Q: What does DFT (LDA) give for stannic sulfide (SnS2) (No. 227)?
A: The energy difference ΔE with respect to the P63mc phase is 9.41 meV per atom.

Task: estimate the DFT-r2SCAN result for carborundum (SiC) (No. 156).
Answer: energy difference ΔE with respect to the P63mc phase 0.87 meV per atom

Task: estimate the DFT-r2SCAN result for rock-salt zinc monosulfide (No. 225).
Answer: energy difference ΔE with respect to the P63mc phase 313.8 meV per atom

Q: What does PBEsol+D3(BJ) give for rock-salt gallium monotelluride (No. 225) (remark: doubtful: it includes the strain energy of another functional's geometry)?
A: The energy difference ΔE with respect to the P63mc phase is 10.19 meV per atom.

Q: What does r²SCAN+D3(BJ) give for hexagonal gallium monosulfide (input structure in space group P63/mmc) (remark: doubtful: it includes the strain energy of another functional's geometry)?
A: The energy difference ΔE with respect to the P63mc phase is -0.15 meV per atom.

Task: estimate the DFT (LDA) result for wurtzite magnesium monosulfide (No. 186) (wurtzite input cell).
Answer: energy difference ΔE with respect to the P63mc phase -8.21 meV per atom

Q: What does MACE-MPA-0 (machine-learned potential) give for zinc-blende germanium carbide (No. 216)?
A: The energy difference ΔE with respect to the P63mc phase is -11.38 meV per atom.

Q: What does PBEsol+D3(BJ) give for wurtzite gallium mononitride (No. 186) (wurtzite input cell) (remark: doubtful: it includes the strain energy of another functional's geometry)?
A: The energy difference ΔE with respect to the P63mc phase is -250.9 meV per atom.

Task: estimate the PBEsol+SOC result for zinc-blende tungsten mononitride (remark: doubtful: it includes the strain energy of another functional's geometry).
Answer: energy difference ΔE with respect to the P63mc phase 489.4 meV per atom

Task: estimate the PW91 result for Zn2SSe (No. 115) (remark: doubtful: it includes the strain energy of another functional's geometry).
Answer: energy difference ΔE with respect to the P63mc phase -4.46 meV per atom

Q: What does r²SCAN+rVV10 give for molybdenum mononitride (MoN) (No. 139) (remark: doubtful: it includes the strain energy of another functional's geometry)?
A: The energy difference ΔE with respect to the P63mc phase is 263.0 meV per atom.

Q: What does rVV10 give for SiGe (No. 194) (remark: doubtful: it includes the strain energy of another functional's geometry)?
A: The energy difference ΔE with respect to the P63mc phase is 385.4 meV per atom.

Task: estimate the DFT-PBE result for zinc-blende MgSe (F-43m).
Answer: energy difference ΔE with respect to the P63mc phase -0.04 meV per atom

Q: What does vdW-DF give for zinc-blende silver monoiodide?
A: The energy difference ΔE with respect to the P63mc phase is -4.20 meV per atom.

Task: estimate the DFT-PBE result for 2H-barium manganese trioxide (No. 194) (remark: doubtful: it includes the strain energy of another functional's geometry).
Answer: energy difference ΔE with respect to the P63mc phase 0.11 meV per atom

Task: estimate the DFT (LDA) result for 3R-CaGe2 (R-3m) (remark: doubtful: it includes the strain energy of another functional's geometry).
Answer: energy difference ΔE with respect to the P63mc phase 2.65 meV per atom